Computed values

Calculations on Os$_3$Ga$_2$As$_5$ [No. 139] with DFT (r2SCAN) yield a cell volume per atom of 17 A^3/atom.

With DFT (r2SCAN), we obtain for Ni$_{13}$Cu$_2$Ge$_5$ [No. 83] a cell volume per atom of 11 A^3/atom.

With DFT (r2SCAN), we obtain for Ni$_5$PtO$_8$ [No. 212] a cell volume per atom of 10 A^3/atom.

Calculations on spinel ZnSc$_2$Se$_4$ with DFT (r2SCAN) yield a cell volume per atom of 24 A^3/atom.